DFT results

monoclinic Be2PN3 [Cc], temperature: 300
functional: Boltzmann equation in r2SCAN
orientationally averaged κ_lat at 300 K from r2SCAN: 137.0 W m⁻¹ K⁻¹
r2SCAN BTE phonon thermal conductivity κph in the direction of poorest heat conduction at 300 K: 119.97 W m⁻¹ K⁻¹
max-to-min anisotropy ratio of the phonon thermal conductivity at 300 K from r²SCAN BTE calculations: 1.34
average phonon linewidth-to-frequency ratio at 300 K from the Boltzmann transport equation with r2SCAN: 0.17 %

Ge3Si [P-4m2], temperature: 300
functional: Boltzmann equation in r2SCAN
orientationally averaged κ_lat at 300 K from r2SCAN: 54.8 W m⁻¹ K⁻¹
r2SCAN BTE phonon thermal conductivity κph in the direction of poorest heat conduction at 300 K: 48.98 W m⁻¹ K⁻¹
max-to-min anisotropy ratio of the phonon thermal conductivity at 300 K from r²SCAN BTE calculations: 1.18
average phonon linewidth-to-frequency ratio at 300 K from the Boltzmann transport equation with r2SCAN: 0.33 %
relative coherence contribution to the lattice thermal conductivity at 300 K (BTE, r2SCAN): 0.07 %

rhombohedral Ni3GeO8 [R-3m], temperature: 300
functional: Boltzmann equation in r2SCAN
orientationally averaged κ_lat at 300 K from r2SCAN: 56.0 W m⁻¹ K⁻¹
r2SCAN BTE phonon thermal conductivity κph in the direction of poorest heat conduction at 300 K: 53.30 W m⁻¹ K⁻¹
max-to-min anisotropy ratio of the phonon thermal conductivity at 300 K from r²SCAN BTE calculations: 1.15
average phonon linewidth-to-frequency ratio at 300 K from the Boltzmann transport equation with r2SCAN: 0.40 %
relative coherence contribution to the lattice thermal conductivity at 300 K (BTE, r2SCAN): 0.00 %

tetragonal ZnGa2GeN4 [I-4], temperature: 300
functional: Boltzmann equation in r2SCAN
orientationally averaged κ_lat at 300 K from r2SCAN: 87.2 W m⁻¹ K⁻¹
r2SCAN BTE phonon thermal conductivity κph in the direction of poorest heat conduction at 300 K: 85.82 W m⁻¹ K⁻¹
max-to-min anisotropy ratio of the phonon thermal conductivity at 300 K from r²SCAN BTE calculations: 1.02
average phonon linewidth-to-frequency ratio at 300 K from the Boltzmann transport equation with r2SCAN: 0.32 %
relative coherence contribution to the lattice thermal conductivity at 300 K (BTE, r2SCAN): 0.14 %

tetragonal ScSnSbO6 [P42nm], temperature: 300
functional: Boltzmann equation in r2SCAN
orientationally averaged κ_lat at 300 K from r2SCAN: 25.7 W m⁻¹ K⁻¹
r2SCAN BTE phonon thermal conductivity κph in the direction of poorest heat conduction at 300 K: 23.97 W m⁻¹ K⁻¹
max-to-min anisotropy ratio of the phonon thermal conductivity at 300 K from r²SCAN BTE calculations: 1.21
average phonon linewidth-to-frequency ratio at 300 K from the Boltzmann transport equation with r2SCAN: 0.91 %
relative coherence contribution to the lattice thermal conductivity at 300 K (BTE, r2SCAN): 1.50 %

MnGe3O8 [Immm], temperature: 300
functional: Boltzmann equation in r2SCAN
remark: without scattering by spins
orientationally averaged κ_lat at 300 K from r2SCAN: 39.3 W m⁻¹ K⁻¹
r2SCAN BTE phonon thermal conductivity κph in the direction of poorest heat conduction at 300 K: 32.14 W m⁻¹ K⁻¹
max-to-min anisotropy ratio of the phonon thermal conductivity at 300 K from r²SCAN BTE calculations: 1.58

rhombohedral MnPt3O8 [R-3m], temperature: 300
functional: Boltzmann equation in r2SCAN
remark: without scattering by spins
orientationally averaged κ_lat at 300 K from r2SCAN: 75.9 W m⁻¹ K⁻¹
r2SCAN BTE phonon thermal conductivity κph in the direction of poorest heat conduction at 300 K: 56.87 W m⁻¹ K⁻¹
max-to-min anisotropy ratio of the phonon thermal conductivity at 300 K from r²SCAN BTE calculations: 1.50

orthorhombic Cs3VSe4 [Pnma], temperature: 300
functional: Boltzmann equation in r2SCAN
orientationally averaged κ_lat at 300 K from r2SCAN: 0.21 W m⁻¹ K⁻¹
r2SCAN BTE phonon thermal conductivity κph in the direction of poorest heat conduction at 300 K: 0.19 W m⁻¹ K⁻¹
max-to-min anisotropy ratio of the phonon thermal conductivity at 300 K from r²SCAN BTE calculations: 1.34
average phonon linewidth-to-frequency ratio at 300 K from the Boltzmann transport equation with r2SCAN: 7.80 %
relative coherence contribution to the lattice thermal conductivity at 300 K (BTE, r2SCAN): 61.00 %